First-principles data

CsNbS2 [P-6m2] by RPA@r2SCAN → formation energy -1.3 eV per atom